Computed values

When one S atom on free-standing monolayer 1H-MoS2 with O in place of one S of the upper face (where it lands from below) is calculated with HSE06-D3(BJ) on r2SCAN+rVV10 geometries, the theoretical Γ-point band gap (81-atom sheet supercell) is 2.11 eV.

We ran r2SCAN+rVV10 on one sulfur atom on free-standing monolayer hexagonal BN with a 21.8° tilt boundary made of pentagons and heptagons, with B–B bonds (binding site reached from the side opposite the upper one, the two sides of the relaxed defect differing) (remark: the gap may be that of the cell's other boundary) and found that its theoretical Γ-point band gap (96-atom sheet supercell) is 2.94 eV.

When one CO molecule on free-standing monolayer h-BN with a triangular 16-atom hole (ten B and six N) whose 12 rim atoms are replaced by O (in its physisorption well on the upper side, the relaxed defect's two sides differing and one being called the upper) is calculated with HSE06-D3(BJ) on r2SCAN+rVV10 geometries, the theoretical Γ-point band gap (112-atom sheet supercell) is 6.03 eV.

When one CH4 molecule on free-standing monolayer 1H-MoS2 with a hole of one ring (three Mo and three S columns) (chemisorbed) is calculated with r2SCAN+rVV10 (remark: one such state, which may not be the lowest), the theoretical Γ-point band gap (72-atom sheet supercell) is 0.50 eV.